Simulation summary

HSE06 on r2SCAN geometries run on amorphous In2O3, In atom (bonded to 7 O; to 6 O without the defect; 2.60 Å from the defect) at interstitial H (charge -1; as a hydroxyl; nearest metals In at 2.6 Å, In at 2.7 Å, In at 2.8 Å, In at 2.8 Å and In at 2.9 Å) (remark: such values missed their lab check, which had only other elements; a learned potential made the glass; metals trap two of the electrons, and in HSE06 such forms are almost never as stable as charge +1; includes a lasting rearrangement of the glass) finished: C_Q(¹¹⁵In) = 196 MHz
rev-vdW-DF2 run on the reaction Ru(acac)3* → Ru(acac)2* + acac* on Al/Ru-terminated RuAl(110), acac: acetylacetonate (remark: this method puts whole depositions too far uphill) finished: reaction energy for separately adsorbed reactants and products = -1.10 eV
DD-PBE0 on HSE06 geometries run on beta-Si3N4, Si-site Bi (BiSi), charge 0, spin 1/2, about Cs symmetry, nucleus: N with 2 Si at 1.70 Å and 1 Bi at 2.09 Å, 3.32 Å from the atom with the most spin (remark: this charge is never the stable one) finished: ¹⁴N isotropic hyperfine coupling constant = 35.8 MHz, dipolar hyperfine coupling T of ¹⁴N (A∥ = A_iso + 2T) = 4.85 MHz, quadrupolar coupling constant CQ for nitrogen-14 = -2.61 MHz, ∫(ρ↑ − ρ↓) dV over the atom's Voronoi cell = 0.088 electrons
DD-PBE0 on HSE06 geometries run on monoclinic HfO2 (space group P21/c), Sc on Hf's site next to Y on Hf's site, charge -1, spin 1/2, about C1 symmetry, nucleus: O with 1 Sc at 2.15 Å and 2 Hf at 2.17 to 2.22 Å, with the most spin (remark: this charge is never the stable one) finished: Fermi contact hyperfine coupling a_iso of ¹⁷O = -41.6 MHz, electron–nuclear dipolar coupling constant T for ¹⁷O (A∥ = A_iso + 2T) = -118 MHz, quadrupolar coupling constant χ of oxygen-17 = -13.9 MHz, ∫(ρ↑ − ρ↓) dV over the atom's Voronoi cell = 0.791 electrons
RPBE//r2SCAN+rVV10 run on surface-fluorinated monoclinic ZrO2(-111) (F coverage: 18.0 atoms/nm²), reaction Zr* + 4 F* + PEt3(g) → Zr vacancy + ZrF4(PEt3)(g) at a top Zr atom (originally bonded to 6 F; already out on the surface, 6.4 Å from its lattice site), in a rebuilt form of the surface, 1.33 nm² cell (remark: not checked against measurements; the surface has many rebuilt forms, and lower ones may exist; the surface is metastable, as it has a lower form) finished: total reaction energy per atom removed = 0.39 eV
LC-ωPBE-D3(BJ)/SMD//B3LYP-D4 run on aqueous cleavage of the Ge-Ge bond of GeH3-GeH3 (a cluster model of germanium) by NH2O⁻, 3 further explicit waters, etchant at 1 mol/L, direct path with no adduct (remark: this method missed its lab check; the change with temperature is unreliable; ωB97M-V's barriers for Ge and SiGe are far above those from measured etch rates) finished: log10 of the reaction rate per bond in 1/s from the Eyring equation at 80 °C with 1 M etchant = -7.1
PBEsol ΔSCF on r2SCAN+rVV10 geometries run on bare GaAs (110) substrate, Mo atom (bonded to 6 F, and to As of the surface) of intact adsorbed MoF6, coverage 0.74 per nm² (remark: its lab check passed, but had no case like this; its calibration, in a metal, may not carry over; less sure, as electrons probably drifted into a level that the hole pulls down; functionals disagree widely; less sure for a transition metal in a compound) finished: Mo 3d5/2 BE (vs. E_vac of the adsorbate-free surface, one-point calibration to experiment) = 237.13 eV
r2SCAN+rVV10 run on ZrO2 (polar orthorhombic, Pca2_1) with Ca on 3.12% of cation sites and O-site vacancies of which 1.56% of O sites are compensating and 3.12% uncompensated, stress-free, one quasi-random Zr31CaO61 cell, lowest unconstrained path found for polarization reversal in 32 formula units finished: volume per cation site (TS) = 33.87 Å3, computed VBM–CBM gap (at the transition state) = 1.43 eV
r2SCAN ΔSCF on r2SCAN+rVV10 geometries run on hydroxylated w-ZnO(0001) with a bridging OH coverage of 5.6 nm⁻², surface Zn atom (bonded to 3 O, and to C of the adsorbate; 1.0 Å below the adsorbate-free surface's top heavy atom) beside reacted AlEt3 (split into C4H10Al (on O) and C2H5 (on Zn)), coverage 0.92 per nm² (remark: its lab check passed, but had no case like this; the slab has an unscreened polarization field; other products may be lower) finished: final-state relaxation term in BE(Zn 2p3/2) − BE(substrate Zn 2p3/2) = -0.25 eV
HSE run on zircon (ZrSiO4), O-site N (NO), net spin 1 μB at charge +2 and 0 μB at charge +1, in a metastable form at charge +2 (remark: one charge is never the lowest (negative U); the same atoms are lower as another defect) finished: ΔQ in the one-dimensional configuration coordinate diagram (+2/+1) = 2.06 amu^½ Å, largest atomic displacement between the +2 and +1 charge states = 0.20 Å
PBE0-D3(BJ)//ωB97X-D3(BJ) run on gaseous WO2, name: tungsten dioxide finished: electron affinity (adiabatic) = 2.09 eV
HSE06 ΔSCF run on Si(001)/SiO2/HfO2 stack, O atom (bonded to 3 Hf at 2.03 to 2.16 Å; 2.5 Å from the defect's centre; 3.4 Å into the amorphous HfO2 from the SiO2/HfO2 interface nearest the channel's upper face) at an O vacancy (charge 0; 2.7 Å into the amorphous HfO2 from the SiO2/HfO2 interface nearest the channel's upper face) in a stack (remark: atoms' shifts narrowly missed their lab check; one small model of the interface) finished: EB(O 1s, with defect) − EB(O 1s, same atom without defect) = -0.01 eV